zinc-blende SiGe, Pt_Si center, ordered alloy, q = +1, S = 1/2, approximately C_3v symmetry
functional: PBEsol on HSE06 geometries
remark: sensitive to the k-mesh
net unpaired spin on all germanium atoms combined: 0.49 electrons
net unpaired spin on all platinum atoms combined: 0.18 electrons
net unpaired spin on all silicon atoms combined: 0.33 electrons

monoclinic ZrO2 (space group P2_1/c), Ge_Zr–Ge_Zr complex, -1 charge state, S = 1/2, symmetry close to C1
functional: DD-PBE0 on HSE06 geometries
remark: this charge is never the stable one
net unpaired spin on all germanium atoms combined: 0.48 electrons
net unpaired spin on all oxygen atoms combined: 0.48 electrons
net unpaired spin on all zirconium atoms combined: 0.04 electrons

quartz-type GeO2, H_i–Vac_Ge complex, 0 charge state, S = 1/2, symmetry close to C1
functional: DD-PBE0 on HSE06 geometries
net unpaired spin on all germanium atoms combined: -0.01 electrons
net unpaired spin on all hydrogen atoms combined: 0.00 electrons
net unpaired spin on all oxygen atoms combined: 1.01 electrons